Simulation summary

1. Zn2SnO4 (P4122) doped with 1.5×10^21 cm^-3 Ce on Sn sites (12.5% substitution), periodic array of neutral dopants, at the undoped r2SCAN lattice: r²SCAN (remark: not checked against measurements) mean linear eigenstrain of the cell 0.405 %, strain along the c axis if the cell were allowed to relax 0.455 %, in-plane lattice strain (⊥ c) on relaxing the cell 0.380 %, linear lattice strain per unit dopant concentration 2.63 Å3, computed band gap change due to dopant-induced lattice strain alone -0.052 eV